Computed values

We ran HSE06-D3//r2SCAN+rVV10 on SiMe3(OH) adsorbed on amorphous SiO2 with 4.1 OH per nm² (coverage 0.69 per nm², intact) (remark: the same calculation in r2SCAN+rVV10 missed its lab check; one small patch, and a learned potential made the glass; the surface is metastable, as it has a lower form) and found that its E$_{ads}$ (negative for stable adsorption) is -1.23 eV.
We ran r2SCAN+rVV10 on HF adsorbed on Si(111), with one H on each top Si atom (coverage 0.87 per nm², intact) (remark: not checked against measurements) and found that its E$_{ads}$ (negative for stable adsorption) is -0.14 eV.
When TiCl4 adsorbed on TiN(111), with a full layer of F in the places of the next N (coverage 1.08 per nm², intact) is calculated with rev-vdW-DF2 (remark: not checked against measurements; an idealized termination), the E$_{ads}$ (negative for stable adsorption) is -0.33 eV.
We ran r2SCAN+rVV10 on NO adsorbed on fluorinated monoclinic ZrO2(-111), with 18.0 F per nm² (coverage 0.75 per nm², intact) (remark: not checked against measurements; the surface is metastable, as it has a lower form) and found that its E$_{ads}$ (negative for stable adsorption) is -0.46 eV.
We ran optB88-vdW//rev-vdW-DF2 on iPr-dad adsorbed on Ni-terminated δ-Ni2Si(100) (axes b < a < c) (iPr-dad: 1,4-diisopropyl-1,4-diazabutadiene) (remark: the same calculation in rev-vdW-DF2 missed its lab check) and found that its adsorption energy (negative values indicate binding) is -2.63 eV and its energy of formation from CH$_{4}$(g), NH$_{3}$(g) and H$_{2}$(g) is 5.55 eV.
We ran RPBE on NH$_{3}$ on 1 ML fcc-site H preadsorbed on Co(0001) (molecularly adsorbed at 1.19 per nm²) (remark: not checked against measurements) and found that its E$_{ads}$ (negative for stable adsorption) is -0.02 eV.
When AlMe2Cl adsorbed on 4H-SiC(000-1), with one H on each top C atom (coverage 1.02 per nm², intact) is calculated with rev-vdW-DF2//r2SCAN+rVV10 (remark: not checked against measurements; counts from the monomer, though the vapour can be largely dimers), the E$_{ads}$ (negative for stable adsorption) is -0.42 eV.
When adsorbed HF on Ru(0001) with preadsorbed O at 11.8 atoms/nm² (lateral cell area: 1.02 nm²) is calculated with RPBE//rev-vdW-DF2 (remark: the same calculation in rev-vdW-DF2 missed its lab check on clean surfaces), the adsorption energy (negative values indicate binding) is 0.02 eV and the shift in adsorption energy vs. the clean surface (positive if weaker) is -0.02 eV.
We ran r2SCAN+rVV10 on thiophene adsorbed on bare monoclinic HfO2(-111) (molecularly adsorbed at 0.76 per nm²) (remark: not checked against measurements) and found that its E$_{ads}$ (negative for stable adsorption) is -1.07 eV.
We ran RPBE-D3//r2SCAN+rVV10 on AlCl adsorbed on hydroxylated α-Al$_{2}$O$_{3}$(0001) with 15.3 × 10¹⁴ bridging OH per cm² (molecularly adsorbed at 0.73 per nm²) (remark: not checked against measurements; partly dissociated, with a bond stretched by over 18%) and found that its E$_{ads}$ (negative for stable adsorption) is -0.95 eV.
When trisilylamine adsorbed on a free monolayer of MoS2 (molecularly adsorbed at 0.72 per nm²) is calculated with RPBE-D3//r2SCAN+rVV10 (remark: not checked against measurements), the E$_{ads}$ (negative for stable adsorption) is -0.58 eV.
We ran RPBE-D3//r2SCAN+rVV10 on MgCp2 adsorbed on Si0.5Ge0.5(100)-(2×1), with one Cl on each dimer atom (molecularly adsorbed at 0.82 per nm²) (remark: not checked against measurements; one random arrangement of the alloy; at best metastable, as a reacted form is lower in r2SCAN+rVV10) and found that its E$_{ads}$ (negative for stable adsorption) is -0.42 eV.